Simulation summary

We ran GGA-PBEsol on Hf₂ZrCN₂ in I4/mmm, No. 139 and found that its formation energy per atom is -1.62 eV/atom.
When YCl (yttrium monochloride) in R3̄m, No. 166 is calculated with GGA-PBEsol (remark: without LO-TO splitting), the highest optical phonon frequency at Γ is 275 cm⁻¹.